{"formula": "SbSe₂", "sg": "C2/m, #12", "xc": "HSE06+D3(BJ)", "calculated band gap [eV]": 1.11}
{"formula": "D019 Ti₃In", "sg": "P6₃/mmc, #194", "xc": "r²SCAN", "density of states within about 0.2 eV of the Fermi level [states/eV per atom]": 0.865, "energy relative to the Pm-3m structure [meV/atom]": -15.79}
{"formula": "HfRuCoAl", "sg": "F-43m", "xc": "PET-OMat-S (machine-learned potential)", "bulk modulus [GPa]": 185}
{"formula": "NaN₃", "sg": "I4/mcm, #140", "xc": "vdW-DF-cx", "mean electron mass [m_e]": 1.05}